Q: What does PET-OMat-S (machine-learned potential) give for Al2WTa (Pm) (remark: without LO-TO splitting)?
A: The highest-frequency Γ mode without LO–TO splitting is 356 cm-1.

Task: estimate the r²SCAN+D3(BJ) result for MgZn2Sc2O6 (R3m) (on the lattice of MgZn2In2O6).
Answer: average ε_∞ 3.880, mean long-wavelength refractive index 1.970 and refractive index difference n_e − n_o -0.046

Q: What does r²SCAN+rVV10 give for SnCdAg2STe3 (Cm) (-1% strain applied along the [010] axis)?
A: The volume is 30.6 Å^3/atom.

Q: What does r²SCAN give for Sn2AgCa3 (P4/mmm)?
A: The crystallographic density D_x is 4.768 g/cm3, the ⟨d_NN⟩ is 3.260 Å, the a-axis length is 3.625 Å, the length of lattice vector c is 12.34 Å and the mean distance between the silver site and the 8 closest atoms is 3.200 Å.